DFT results

CsIr4Si4 (I4/m); the learned potential PET-MAD, at its own relaxed structure and not DFT's; mean atomic volume of the MLFF-optimized structure 17.74 Å³/atom; formation energy ΔEf with structures relaxed and evaluated by a machine-learned interatomic potential -0.553 eV per atom; energy relative to competing phases from a machine-learning potential at its own optimized geometries 108 meV atom⁻¹
MnPdAu (I4mm, tetragonal); DFT-r2SCAN; maximum local magnetic moment 4.12 Bohr magnetons; magnetic polarization J 0.00 T; Fermi-level spin polarization magnitude 0.0 %; magnetic energy difference ΔE = E_other − EFM (lowest-energy other order) -52 meV per magnetic atom
Tl2Ba4Cu2O9 (Pmmm, orthorhombic); DFT-r2SCAN; average volume per atom 17.1 Å³/atom
AcCoO3 (Pm-3m, cubic); r2SCAN+U; average volume per atom 12.1 Å³/atom
V6GaSb (Pm-3, cubic); DFT-r2SCAN; average volume per atom 14.2 Å³/atom
Mn3Fe2B2 (Amm2, orthorhombic); DFT-r2SCAN; ρ 7.02 g/cm^3; E_compound − E_competing phases 79 meV atom⁻¹; cohesive energy Ec 4.67 eV per atom; DOS at the Fermi level 0.52 per eV per atom
CsCu2F7 (P2/c); DFT-r2SCAN; computed minimum direct band gap 1.55 eV
Y2HgO2Cl4 (P2_1, monoclinic); DFT-r2SCAN; computed energy gap 3.46 eV
LiCr5Se8 (C2/m, monoclinic); DFT-r2SCAN; ρ 5.31 g/cm^3; E_compound − E_competing phases 65 meV atom⁻¹; cohesive energy Ec 3.65 eV per atom; DOS at the Fermi level 0.27 per eV per atom
Li2SiO3 (C2/c, monoclinic); DFT-r2SCAN; optical dielectric constant calculated with r2SCAN 3.08
Ba2PaP3 (C2/m, monoclinic); r2SCAN+rVV10; formation enthalpy -1.37 eV per atom
Li2AlMoO4 (Cmc2_1, orthorhombic); r2SCAN+U; ρ 4.62 g/cm^3; E_compound − E_competing phases 60 meV atom⁻¹